Computed values

At the r²SCAN level, Cd₅HgS₄Se₂ [P3m1] shows a cell volume per atom of 26.6 Å^3/atom.
At the PBEsol level, FrK₄Br₅ [Immm] (+2.4% uniaxial strain along [010]) shows a computed bandgap of 4.02 eV.
According to PET-OMat-S+D3(BJ) (machine-learned potential), Sn2TeS6 [P-31m] has an E_form of -0.38 eV atom⁻¹.
At the SevenNet-0 (machine-learned potential) level, HfSnTe4 [P3m1] (remark: doubtful: it includes the strain energy of another functional's geometry) shows an E_form of -0.49 eV atom⁻¹.